Computed values

* gaseous BaCl2⁻, doublet, anion of: barium dichloride: ωB97X-D3(BJ) Ba–Cl interatomic distance (central atom to ligand) 2.785 Å, angle Cl-Ba-Cl 118 deg
* gaseous BaCl2: PBE0-D3(BJ) Ba-Cl internuclear separation (center-ligand) 2.717 Å, intrinsic atomic orbital (IAO) charge of the central Ba atom 1.88 e, Q$_{Bader}$ of the central Ba 1.60 e